We ran DFT-r2SCAN on Ge1 O4 W1 (P4/mmm) and found that its near-Fermi-level density of states (DOS, window half-width ≈ 0.2 eV) is 0.550 states/eV per atom.